## o-HfO2 in Pca2_1, La_Hf-Zr_Hf pair, charge 0, spin 1/2, about C1 symmetry, nucleus: Hf with 7 O at 2.03 to 2.26 Å, 4.01 Å from the atom with the most spin
PBEsol on HSE06 geometries results
remark: a lower, rearranged state exists; the electron may be partly the host's own
net spin within the atom's Voronoi cell: 0.008 electrons